Task: estimate the rev-vdW-DF2 result for an ordered monolayer of the phosphonic acid C6H6F9O3P (R-PO(OH)2 → RPO3H* + H*, R = 1H,1H,2H,2H-perfluorohexyl, H* on a surface anion) on clean anatase TiO2(101) surface (2.07 molecules per nm², 2 per cell) (remark: this kind of calculation missed its lab check).
Answer: ML thickness (top atom of uncoated substrate to top atom of film, leaving out H) 6.5 Å

Q: What does r²SCAN+rVV10 give for antipolar orthorhombic (Pbca) Hf0.25Zr0.75O2 with Gd on 6.25% of the cation sites and compensating vacancies on 1.56% of the O sites (stress-free, one quasi-random Zr23Hf7Gd2O63 cell)?
A: The effective coordination number of oxygen is 3.4 and the average first-shell bond length of O is 2.147 Å.